{"compound": "Ti₆CdCu₂", "space_group": "Fmmm", "method": "MACE-MPA-0 (machine-learned potential)", "bulk modulus B [GPa]": 118}
{"compound": "Ti₂SnSe₆", "space_group": "P3̄m1", "method": "HSE06+D3(BJ)", "bulk modulus B [GPa]": 45}